First-principles data

When interstitial hydrogen in amorphous InGaZnO4 quenched at 3 K/ps is calculated with HISS + transition-state theory with r²SCAN prefactors (remark: a learned potential made the glass; the activation energy is too high, to judge by measurements), the inter-sample standard deviation of the diffusivity activation energy, charge state +1, between 100 and 400 °C is 0.26 eV.